Relaxed structures from a DFT study of SiH2Cl2 adsorbed on Si-terminated PtSi(011) (axes b < a < c) precovered with 3.8 CH2CHCH2 per nm²

They can include metastable forms and reference structures, such as a clean host or a free molecule. Learned potentials proposed many of the starting structures, and made any amorphous part.

A slab (C18Cl2H32Pt48Si49), relaxed in rev-vdW-DF2 with the first 48 atoms held:
149
Lattice="13.2958 0 0 -5.9615 11.8844 0 0 0 27.5" pbc="T T F"
Si 6.135 1.099 6
Si 12.101 1.52 6
Si 1.321 4.07 6
Si 7.286 4.491 6
Si -3.494 7.041 6
Si 2.472 7.462 6
Si 4.988 10.012 6
Si -2.342 10.433 6
Pt 3.877 0.831 6.859
Pt 8.06 2.352 6.859
Pt -0.938 3.802 6.859
Pt 3.245 5.323 6.859
Pt 7.544 6.773 6.859
Pt -1.569 8.294 6.859
Pt 2.729 9.744 6.859
Pt 6.912 11.265 6.859
Pt 10.164 0.376 7.21
Pt 1.167 1.826 7.21
Pt 5.35 3.347 7.21
Pt 9.648 4.797 7.21
Pt 0.535 6.318 7.21
Pt 4.834 7.768 7.21
Pt -4.279 9.289 7.21
Pt 0.019 10.739 7.21
Si 7.906 0.108 8.069
Si 10.422 2.658 8.069
Si 3.091 3.079 8.069
Si 5.607 5.629 8.069
Si -1.723 6.051 8.069
Si 0.793 8.601 8.069
Si 6.758 9.022 8.069
Si -4.021 11.572 8.069
Si 4.608 0.151 9.099
Si 7.124 2.701 9.099
Si -0.206 3.122 9.099
Si 2.31 5.672 9.099
Si 8.275 6.093 9.099
Si -2.505 8.643 9.099
Si 3.461 9.065 9.099
Si 5.977 11.615 9.099
Pt 0.567 0.984 9.958
Pt 4.866 2.433 9.958
Pt 9.049 3.955 9.958
Pt 0.051 5.405 9.958
Pt 4.234 6.926 9.958
Pt 8.533 8.376 9.958
Pt -0.58 9.897 9.958
Pt 3.719 11.347 9.958
Pt 6.937 0.459 10.248
Pt 11.178 1.961 10.26
Pt 2.124 3.437 10.254
Pt 6.364 4.934 10.251
Pt -2.692 6.41 10.278
Pt 1.553 7.898 10.256
Pt 5.788 9.379 10.279
Pt -3.265 10.868 10.253
Si 2.866 1.284 11.086
Si 8.923 1.65 11.081
Si -1.964 4.268 11.085
Si 4.107 4.63 11.091
Si 6.516 7.237 11.081
Si -0.689 7.583 11.084
Si 1.726 10.192 11.09
Si 7.791 10.55 11.083
Si -0.442 1.156 12.29
Si 5.522 1.6 12.271
Si 8.069 4.139 12.29
Si 0.693 4.6 12.291
Si 3.238 7.12 12.316
Si 9.191 7.557 12.292
Si -1.601 10.084 12.296
Si 4.389 10.498 12.281
Pt 10.526 0.939 13.014
Pt 1.529 2.362 12.99
Pt 5.711 3.927 12.982
Pt 0.891 6.921 13.038
Pt -3.926 9.875 13.039
Pt 0.397 11.268 12.975
Pt 10.029 5.343 13.102
Pt 7.265 6.328 13.144
Pt 5.217 8.299 13.11
Pt 3.583 0.397 13.195
Pt 7.803 1.844 13.201
Pt -1.231 3.358 13.157
Pt 2.97 4.816 13.21
Pt -1.815 7.798 13.168
Pt 2.449 9.314 13.216
Pt 6.676 10.753 13.175
Si 1.295 0.143 14.108
Si 3.84 2.693 14.072
Si 9.81 3.078 14.095
Si -0.988 5.678 14.116
Si 5.007 6.038 14.093
Si 7.493 8.625 14.136
Si 0.146 9.065 14.109
Si 2.693 11.608 14.086
C 7.98 1.739 15.517
C 3.203 4.686 15.534
H 6.938 1.92 15.804
C 8.938 2.885 15.795
H 2.165 4.865 15.826
C 4.157 5.832 15.791
H -2.251 10.154 15.826
C 8.479 0.344 15.875
C 3.705 3.291 15.874
H 8.709 6.328 15.949
C 0.983 0.277 15.995
H 12.099 0.584 15.976
H 8.385 3.822 15.972
H -0.192 4.372 16.03
C -0.591 5.402 15.976
H 3.604 6.767 15.973
C 7.934 8.384 15.992
C -0.247 9.266 15.979
H -4.363 8.844 16.103
H 0.214 6.096 16.273
H -0.603 8.271 16.294
C -1.271 10.3 16.297
H -5.01 11.111 16.338
C -0.266 0.989 16.39
H 2.948 2.704 16.417
H 4.651 3.28 16.436
H 1.744 11.648 16.4
H 9.411 0.344 16.461
H 1.872 0.745 16.45
C 7.973 6.966 16.452
H 3.192 9.081 16.484
H 0.704 9.471 16.499
H 9.619 2.699 16.644
H 10.642 4.926 16.581
H 4.861 5.66 16.622
H 7.213 8.975 16.581
C -1.796 5.558 16.839
C -1.081 11.373 17.075
C -0.317 2.063 17.186
H 4.08 0.207 17.257
H -1.265 2.538 17.446
C 7.205 6.452 17.42
H 0.586 2.499 17.623
H -0.126 11.568 17.57
H 7.292 5.404 17.718
C -1.916 6.409 17.864
Si 3.37 9.343 17.938
H 6.475 7.061 17.959
H -1.09 7.054 18.174
Cl 5.195 10.252 18.213
H -2.845 6.484 18.432
H 2.324 10.222 18.514
Cl 3.305 7.552 18.95

A slab (C18Cl2H32Pt48Si49), relaxed in rev-vdW-DF2 with the first 48 atoms held:
149
Lattice="13.2958 0 0 -5.9615 11.8844 0 0 0 27.5" pbc="T T F"
Si 6.135 1.099 6
Si 12.101 1.52 6
Si 1.321 4.07 6
Si 7.286 4.491 6
Si -3.494 7.041 6
Si 2.472 7.462 6
Si 4.988 10.012 6
Si -2.342 10.433 6
Pt 3.877 0.831 6.859
Pt 8.06 2.352 6.859
Pt -0.938 3.802 6.859
Pt 3.245 5.323 6.859
Pt 7.544 6.773 6.859
Pt -1.569 8.294 6.859
Pt 2.729 9.744 6.859
Pt 6.912 11.265 6.859
Pt 10.164 0.376 7.21
Pt 1.167 1.826 7.21
Pt 5.35 3.347 7.21
Pt 9.648 4.797 7.21
Pt 0.535 6.318 7.21
Pt 4.834 7.768 7.21
Pt -4.279 9.289 7.21
Pt 0.019 10.739 7.21
Si 7.906 0.108 8.069
Si 10.422 2.658 8.069
Si 3.091 3.079 8.069
Si 5.607 5.629 8.069
Si -1.723 6.051 8.069
Si 0.793 8.601 8.069
Si 6.758 9.022 8.069
Si -4.021 11.572 8.069
Si 4.608 0.151 9.099
Si 7.124 2.701 9.099
Si -0.206 3.122 9.099
Si 2.31 5.672 9.099
Si 8.275 6.093 9.099
Si -2.505 8.643 9.099
Si 3.461 9.065 9.099
Si 5.977 11.615 9.099
Pt 0.567 0.984 9.958
Pt 4.866 2.433 9.958
Pt 9.049 3.955 9.958
Pt 0.051 5.405 9.958
Pt 4.234 6.926 9.958
Pt 8.533 8.376 9.958
Pt -0.58 9.897 9.958
Pt 3.719 11.347 9.958
Pt -2.692 6.402 10.246
Pt 6.937 0.469 10.279
Pt 11.181 1.955 10.255
Pt 2.121 3.437 10.278
Pt 6.364 4.925 10.254
Pt 1.55 7.904 10.261
Pt 5.791 9.379 10.255
Pt -3.265 10.877 10.252
Si 2.85 1.295 11.081
Si 8.938 1.642 11.086
Si -1.941 4.251 11.085
Si 4.124 4.608 11.083
Si 6.533 7.225 11.088
Si -0.705 7.592 11.08
Si 1.704 10.21 11.085
Si 7.774 10.572 11.091
Si -0.43 1.175 12.315
Si 5.524 1.616 12.293
Si 8.027 4.142 12.299
Si 0.721 4.559 12.281
Si 3.222 7.098 12.29
Si 9.187 7.543 12.271
Si -1.562 10.084 12.289
Si 4.358 10.54 12.291
Pt 10.52 0.977 13.036
Pt 5.703 3.932 13.041
Pt 10.026 5.327 12.97
Pt 0.894 6.884 13.016
Pt 5.193 8.303 12.992
Pt -3.919 9.87 12.983
Pt 3.596 0.387 13.147
Pt 1.549 2.356 13.105
Pt 0.399 11.288 13.101
Pt 7.815 1.858 13.176
Pt -1.217 3.371 13.206
Pt 3.008 4.809 13.175
Pt 7.248 6.339 13.199
Pt -1.83 7.788 13.198
Pt 2.433 9.301 13.159
Pt 6.635 10.756 13.21
Si 1.337 0.097 14.096
Si 3.824 2.683 14.135
Si 9.781 3.123 14.105
Si -0.979 5.667 14.089
Si 4.959 6.084 14.109
Si 7.506 8.634 14.072
Si 0.176 9.024 14.095
Si 2.676 11.62 14.118
C -1.662 7.69 15.512
C 6.864 10.624 15.533
H -2.707 7.864 15.795
C -0.713 8.845 15.788
H 5.824 10.8 15.823
C -5.484 11.775 15.79
H 7.364 4.002 15.933
C -1.149 6.304 15.875
C 7.371 9.232 15.874
H -1.273 9.782 15.944
H 5.009 0.383 15.963
H -0.078 0.824 15.965
C 4.263 2.447 15.995
C 9.458 3.34 15.983
C 4.652 6.215 15.998
H 2.456 6.384 16.013
H 3.451 10.313 16.042
C 3.062 11.345 15.982
H 5.27 2.889 16.098
H 9.831 0.15 16.28
H 9.23 2.323 16.344
C 8.351 4.274 16.327
H 4.69 5.167 16.347
H 10.413 3.655 16.439
H -1.899 5.714 16.423
H -0.205 6.312 16.44
H 5.514 6.741 16.439
C 3.368 6.855 16.401
H 6.618 8.642 16.421
H 8.319 9.226 16.433
C 4.283 1.033 16.465
H 3.556 3.055 16.586
H -0.043 8.672 16.648
H 1 10.866 16.587
H -4.783 11.608 16.625
C 1.849 11.514 16.832
Cl 0.618 3.428 16.899
C 8.476 5.404 17.034
H 7.617 6.044 17.238
C 3.264 7.948 17.165
C 3.51 0.531 17.436
H 9.438 5.727 17.443
H 2.295 8.378 17.424
H 4.148 8.451 17.569
H -2.378 11.368 17.738
C 7.671 0.513 17.828
H 2.784 1.152 17.967
H 8.484 1.18 18.125
H 6.735 0.594 18.383
Cl 11.727 1.453 18.532
Si -0.446 3.177 18.64
H -1.372 4.325 18.794
H 0.506 3.039 19.768

A slab (C18Cl2H32Pt48Si49), relaxed in rev-vdW-DF2 with the first 48 atoms held:
149
Lattice="13.2958 0 0 -5.9615 11.8844 0 0 0 27.5" pbc="T T F"
Si 6.135 1.099 6
Si 12.101 1.52 6
Si 1.321 4.07 6
Si 7.286 4.491 6
Si -3.494 7.041 6
Si 2.472 7.462 6
Si 4.988 10.012 6
Si -2.342 10.433 6
Pt 3.877 0.831 6.859
Pt 8.06 2.352 6.859
Pt -0.938 3.802 6.859
Pt 3.245 5.323 6.859
Pt 7.544 6.773 6.859
Pt -1.569 8.294 6.859
Pt 2.729 9.744 6.859
Pt 6.912 11.265 6.859
Pt 10.164 0.376 7.21
Pt 1.167 1.826 7.21
Pt 5.35 3.347 7.21
Pt 9.648 4.797 7.21
Pt 0.535 6.318 7.21
Pt 4.834 7.768 7.21
Pt -4.279 9.289 7.21
Pt 0.019 10.739 7.21
Si 7.906 0.108 8.069
Si 10.422 2.658 8.069
Si 3.091 3.079 8.069
Si 5.607 5.629 8.069
Si -1.723 6.051 8.069
Si 0.793 8.601 8.069
Si 6.758 9.022 8.069
Si -4.021 11.572 8.069
Si 4.608 0.151 9.099
Si 7.124 2.701 9.099
Si -0.206 3.122 9.099
Si 2.31 5.672 9.099
Si 8.275 6.093 9.099
Si -2.505 8.643 9.099
Si 3.461 9.065 9.099
Si 5.977 11.615 9.099
Pt 0.567 0.984 9.958
Pt 4.866 2.433 9.958
Pt 9.049 3.955 9.958
Pt 0.051 5.405 9.958
Pt 4.234 6.926 9.958
Pt 8.533 8.376 9.958
Pt -0.58 9.897 9.958
Pt 3.719 11.347 9.958
Pt -2.692 6.403 10.246
Pt 6.938 0.469 10.279
Pt 11.181 1.955 10.255
Pt 2.121 3.437 10.277
Pt 6.364 4.925 10.255
Pt 1.55 7.904 10.261
Pt 5.792 9.378 10.254
Pt -3.265 10.877 10.252
Si 2.85 1.295 11.081
Si 8.938 1.642 11.087
Si -1.941 4.251 11.086
Si 4.124 4.608 11.083
Si 6.533 7.225 11.089
Si -0.705 7.592 11.08
Si 1.704 10.21 11.085
Si 7.774 10.572 11.09
Si -0.431 1.175 12.315
Si 5.524 1.617 12.294
Si 8.026 4.144 12.298
Si 0.72 4.559 12.281
Si 3.222 7.099 12.29
Si 9.187 7.543 12.271
Si -1.561 10.084 12.289
Si 4.359 10.541 12.291
Pt 10.52 0.977 13.038
Pt 5.702 3.933 13.044
Pt 10.026 5.328 12.97
Pt 0.894 6.884 13.016
Pt 5.194 8.304 12.992
Pt -3.918 9.87 12.983
Pt 3.597 0.388 13.146
Pt 1.549 2.356 13.102
Pt 0.4 11.289 13.1
Pt 7.815 1.859 13.177
Pt -1.217 3.371 13.208
Pt 3.007 4.81 13.173
Pt 7.248 6.34 13.201
Pt -1.828 7.788 13.199
Pt 2.433 9.302 13.158
Pt 6.636 10.756 13.21
Si 1.34 0.096 14.093
Si 3.82 2.686 14.137
Si 9.779 3.126 14.102
Si -0.979 5.667 14.092
Si 4.958 6.085 14.109
Si 7.507 8.635 14.074
Si 0.177 9.024 14.094
Si 2.676 11.621 14.117
C -1.657 7.691 15.514
C 6.863 10.626 15.53
H -2.702 7.865 15.796
C -0.709 8.846 15.788
H 5.822 10.795 15.822
C -5.491 11.783 15.785
H 5.047 0.405 15.94
H -0.09 0.836 15.927
C -1.144 6.305 15.878
C 7.378 9.237 15.875
H -1.27 9.783 15.944
C 4.24 2.447 15.999
C 9.462 3.352 15.981
H 7.35 3.954 15.96
C 4.644 6.22 15.997
H 2.449 6.409 16.005
H 3.446 10.311 16.044
C 3.061 11.345 15.981
H 5.228 2.924 16.125
H 9.834 0.147 16.278
C 8.336 4.261 16.33
H 4.673 5.173 16.349
C 4.302 1.027 16.45
H 9.264 2.333 16.353
H 10.412 3.704 16.421
H -1.891 5.717 16.431
H -0.2 6.313 16.443
H 5.509 6.741 16.439
C 3.364 6.87 16.397
H 6.632 8.647 16.43
H 8.329 9.238 16.428
H 3.502 3.021 16.586
H -0.038 8.675 16.648
H 0.999 10.877 16.591
H -4.799 11.634 16.631
C 1.852 11.522 16.834
Cl 0.522 3.406 17.033
C 8.445 5.405 17.015
H 7.573 6.026 17.226
C 3.268 7.961 17.166
C 3.543 0.493 17.415
H 9.406 5.76 17.398
H 2.302 8.395 17.428
H 11.646 1.595 17.641
H 4.155 8.453 17.576
H -2.315 11.329 17.704
C 7.679 0.522 17.829
H 2.803 1.087 17.957
H 8.496 1.186 18.122
H 6.746 0.609 18.386
Si -0.772 2.536 18.377
H -1.526 3.611 19.065
Cl 0.288 1.465 19.774

A slab (C18Cl2H32Pt48Si49), relaxed in rev-vdW-DF2 with the first 48 atoms held:
149
Lattice="13.2958 0 0 -5.9615 11.8844 0 0 0 27.5" pbc="T T F"
Si 6.135 1.099 6
Si 12.101 1.52 6
Si 1.321 4.07 6
Si 7.286 4.491 6
Si -3.494 7.041 6
Si 2.472 7.462 6
Si 4.988 10.012 6
Si -2.342 10.433 6
Pt 3.877 0.831 6.859
Pt 8.06 2.352 6.859
Pt -0.938 3.802 6.859
Pt 3.245 5.323 6.859
Pt 7.544 6.773 6.859
Pt -1.569 8.294 6.859
Pt 2.729 9.744 6.859
Pt 6.912 11.265 6.859
Pt 10.164 0.376 7.21
Pt 1.167 1.826 7.21
Pt 5.35 3.347 7.21
Pt 9.648 4.797 7.21
Pt 0.535 6.318 7.21
Pt 4.834 7.768 7.21
Pt -4.279 9.289 7.21
Pt 0.019 10.739 7.21
Si 7.906 0.108 8.069
Si 10.422 2.658 8.069
Si 3.091 3.079 8.069
Si 5.607 5.629 8.069
Si -1.723 6.051 8.069
Si 0.793 8.601 8.069
Si 6.758 9.022 8.069
Si -4.021 11.572 8.069
Si 4.608 0.151 9.099
Si 7.124 2.701 9.099
Si -0.206 3.122 9.099
Si 2.31 5.672 9.099
Si 8.275 6.093 9.099
Si -2.505 8.643 9.099
Si 3.461 9.065 9.099
Si 5.977 11.615 9.099
Pt 0.567 0.984 9.958
Pt 4.866 2.433 9.958
Pt 9.049 3.955 9.958
Pt 0.051 5.405 9.958
Pt 4.234 6.926 9.958
Pt 8.533 8.376 9.958
Pt -0.58 9.897 9.958
Pt 3.719 11.347 9.958
Pt 6.937 0.459 10.247
Pt 11.178 1.961 10.26
Pt 2.124 3.437 10.253
Pt 6.364 4.934 10.252
Pt -2.692 6.411 10.278
Pt 1.553 7.898 10.256
Pt 5.788 9.379 10.279
Pt -3.265 10.868 10.254
Si 2.866 1.284 11.087
Si 8.923 1.65 11.08
Si -1.964 4.268 11.085
Si 4.107 4.63 11.091
Si 6.516 7.237 11.081
Si -0.69 7.583 11.084
Si 1.726 10.192 11.089
Si 7.791 10.55 11.083
Si -0.444 1.157 12.29
Si 5.521 1.601 12.272
Si 8.067 4.141 12.29
Si 0.691 4.6 12.291
Si 3.237 7.12 12.316
Si 9.19 7.558 12.292
Si -1.602 10.085 12.296
Si 4.388 10.499 12.28
Pt 10.525 0.941 13.014
Pt 1.528 2.362 12.99
Pt 5.71 3.927 12.983
Pt 0.89 6.921 13.038
Pt -3.927 9.876 13.04
Pt 0.397 11.269 12.973
Pt 10.028 5.345 13.101
Pt 7.263 6.329 13.146
Pt 5.216 8.3 13.109
Pt 3.582 0.398 13.197
Pt 7.801 1.845 13.201
Pt -1.233 3.359 13.157
Pt 2.968 4.816 13.209
Pt -1.816 7.799 13.169
Pt 2.449 9.314 13.215
Pt 6.675 10.753 13.175
Si 1.293 0.144 14.109
Si 3.838 2.694 14.073
Si 9.809 3.08 14.095
Si -0.991 5.679 14.117
Si 5.005 6.039 14.094
Si 7.491 8.626 14.136
Si 0.145 9.066 14.106
Si 2.692 11.609 14.086
C 7.978 1.742 15.516
C 3.198 4.687 15.532
H 6.936 1.922 15.803
C 8.936 2.888 15.794
H 2.159 4.864 15.823
C 4.149 5.836 15.789
C 8.477 0.348 15.875
C 3.702 3.293 15.874
H -2.279 10.052 15.865
C 0.979 0.281 15.995
H 12.093 0.574 15.981
H 8.381 3.825 15.97
H -0.219 4.372 16.041
C -0.607 5.405 15.98
H 8.671 6.323 15.964
H 3.593 6.771 15.965
C 7.924 8.389 15.994
C -0.228 9.271 15.978
H -4.368 8.836 16.105
H 0.202 6.092 16.282
H -0.528 8.264 16.313
C -1.295 10.259 16.303
H -5.005 11.116 16.341
H 1.865 0.756 16.448
C -0.273 0.986 16.392
H 2.947 2.706 16.419
H 4.649 3.286 16.435
H 1.744 11.653 16.403
H 9.411 0.348 16.46
C 7.944 6.974 16.464
H 3.194 9.096 16.477
H 0.721 9.53 16.476
H 9.616 2.704 16.645
H 10.617 4.948 16.569
H 4.849 5.668 16.623
H 7.21 8.993 16.579
C -1.819 5.576 16.831
C -1.135 11.361 17.045
H 3.996 0.159 17.235
C -0.328 2.062 17.184
H 12.018 2.532 17.446
C 7.171 6.476 17.436
H -0.176 11.617 17.503
H 0.574 2.505 17.617
H 7.245 5.43 17.741
C -1.945 6.436 17.848
Si 3.35 9.345 17.935
H 6.449 7.098 17.972
H -1.119 7.079 18.163
Cl 5.183 10.227 18.248
H -2.878 6.52 18.406
H 2.307 10.235 18.5
Cl 3.24 7.548 18.933

A slab (C18Cl2H32Pt48Si49), relaxed in rev-vdW-DF2 with the first 48 atoms held:
149
Lattice="13.2958 0 0 -5.9615 11.8844 0 0 0 27.5" pbc="T T F"
Si 6.135 1.099 6
Si 12.101 1.52 6
Si 1.321 4.07 6
Si 7.286 4.491 6
Si -3.494 7.041 6
Si 2.472 7.462 6
Si 4.988 10.012 6
Si -2.342 10.433 6
Pt 3.877 0.831 6.859
Pt 8.06 2.352 6.859
Pt -0.938 3.802 6.859
Pt 3.245 5.323 6.859
Pt 7.544 6.773 6.859
Pt -1.569 8.294 6.859
Pt 2.729 9.744 6.859
Pt 6.912 11.265 6.859
Pt 10.164 0.376 7.21
Pt 1.167 1.826 7.21
Pt 5.35 3.347 7.21
Pt 9.648 4.797 7.21
Pt 0.535 6.318 7.21
Pt 4.834 7.768 7.21
Pt -4.279 9.289 7.21
Pt 0.019 10.739 7.21
Si 7.906 0.108 8.069
Si 10.422 2.658 8.069
Si 3.091 3.079 8.069
Si 5.607 5.629 8.069
Si -1.723 6.051 8.069
Si 0.793 8.601 8.069
Si 6.758 9.022 8.069
Si -4.021 11.572 8.069
Si 4.608 0.151 9.099
Si 7.124 2.701 9.099
Si -0.206 3.122 9.099
Si 2.31 5.672 9.099
Si 8.275 6.093 9.099
Si -2.505 8.643 9.099
Si 3.461 9.065 9.099
Si 5.977 11.615 9.099
Pt 0.567 0.984 9.958
Pt 4.866 2.433 9.958
Pt 9.049 3.955 9.958
Pt 0.051 5.405 9.958
Pt 4.234 6.926 9.958
Pt 8.533 8.376 9.958
Pt -0.58 9.897 9.958
Pt 3.719 11.347 9.958
Pt 6.937 0.46 10.247
Pt 11.179 1.961 10.261
Pt 2.124 3.437 10.254
Pt 6.364 4.934 10.252
Pt -2.691 6.411 10.279
Pt 1.553 7.897 10.255
Pt 5.789 9.379 10.279
Pt -3.265 10.867 10.252
Si 2.866 1.284 11.085
Si 8.925 1.649 11.081
Si -1.963 4.268 11.086
Si 4.107 4.63 11.092
Si 6.517 7.237 11.081
Si -0.69 7.583 11.086
Si 1.726 10.193 11.086
Si 7.791 10.55 11.082
Si -0.444 1.155 12.291
Si 5.522 1.601 12.27
Si 8.068 4.142 12.29
Si 0.693 4.598 12.291
Si 3.239 7.117 12.315
Si 9.193 7.556 12.292
Si -1.597 10.082 12.298
Si 4.391 10.501 12.282
Pt 10.525 0.941 13.016
Pt 1.529 2.36 12.991
Pt 5.71 3.929 12.985
Pt 0.893 6.919 13.036
Pt -3.922 9.874 13.036
Pt 0.399 11.269 12.973
Pt 10.029 5.345 13.102
Pt 7.263 6.329 13.148
Pt 5.218 8.297 13.107
Pt 3.584 0.395 13.193
Pt 7.8 1.847 13.198
Pt -1.233 3.358 13.159
Pt 2.971 4.814 13.212
Pt -1.812 7.8 13.175
Pt 2.451 9.313 13.206
Pt 6.679 10.751 13.176
Si 1.297 0.139 14.108
Si 3.841 2.689 14.069
Si 9.807 3.08 14.097
Si -0.988 5.677 14.116
Si 5.003 6.04 14.102
Si 7.498 8.625 14.134
Si 0.156 9.064 14.109
Si 2.69 11.61 14.088
C 7.967 1.747 15.513
C 3.2 4.673 15.535
H 6.923 1.922 15.796
C 8.92 2.897 15.791
H 2.159 4.842 15.824
C 4.144 5.826 15.8
C 8.479 0.36 15.873
C 3.712 3.28 15.872
H 8.709 6.323 15.95
H -2.21 10.12 15.864
C 1.007 0.268 16
H 8.364 3.836 15.954
H -0.178 4.377 16.028
C -0.591 5.401 15.976
H 3.587 6.759 15.983
C 7.956 8.385 15.989
C -0.189 9.266 15.988
H 12.116 0.514 16.051
H -4.33 8.826 16.081
H 0.203 6.106 16.275
H -0.519 8.265 16.312
C -1.228 10.28 16.325
H -4.958 11.102 16.343
H 9.423 0.372 16.437
H 1.897 0.753 16.436
C -0.245 0.958 16.417
H 2.963 2.688 16.42
H 4.663 3.275 16.426
H 1.767 11.652 16.417
C 7.98 6.969 16.452
H 0.774 9.486 16.48
H 9.592 2.718 16.649
H 10.657 4.876 16.587
H 4.85 5.654 16.629
H 7.256 8.992 16.587
Cl 4.353 9.397 16.725
C -1.8 5.537 16.835
C -1.05 11.351 17.107
C -0.297 2.057 17.176
H 4.098 0.168 17.301
C 7.206 6.46 17.419
H -1.247 2.518 17.454
H 0.61 2.531 17.562
H -0.093 11.562 17.592
H 7.283 5.411 17.716
C -1.95 6.404 17.843
H 6.476 7.075 17.951
H -1.147 7.083 18.142
H -2.883 6.463 18.406
Si 3.854 9.779 18.685
H 2.378 9.906 18.776
Cl 4.706 11.549 19.284
H 4.389 8.684 19.53
